cubic MnCo<sub>2</sub>Ge [Fm-3m]
functional: DFT-LDA
density of states within about 0.4 eV of the Fermi level: 0.536 states/eV per atom
spin polarisation near the Fermi level: 23.38 %
largest spin moment on one atom: 2.879 μB
experimental value: ordered moment = 3.61 μB (for Mn, spin moment, neutron scattering)

Cs8AgAuBr6 [Immm]
functional: DFT (PBEsol)
remark: doubtful
hole mass (harmonic mean over directions): 1.711 m_e

orthorhombic UReB<sub>4</sub> [Cmmm], (010) surface plane, d<sub>slab</sub> = 9.3 Å
functional: r²SCAN+SOC
density of states within about 0.2 eV of the Fermi level: 0.746 states/eV per atom

BaThSb2 [R-3m], (11-20) surface, 9.2 Å film
functional: DFT (PBEsol)
surface energy: 0.8 J/m2

Na3WO3F3 [R3]
functional: DD-PBE0
calculated widest gap near the Fermi level: 8.291 eV
calculated gap between filled and empty levels: 8.291 eV

trigonal Ni<sub>2</sub>H [P-3m1]
functional: hybrid DFT (HSE06)
net magnetic moment: 0.5 μB/atom

tetragonal BaCaZn [P4/mmm], (110) surface plane, d<sub>slab</sub> = 8.2 Å
functional: DFT (r2SCAN)
surface energy: 0.5 J/m2

monoclinic La<sub>6</sub>AuAg [C2/m], lithium atom occupying a silver lattice site, 1 of 4 replaced
functional: DFT (r2SCAN)
substitution energy: 0.4 eV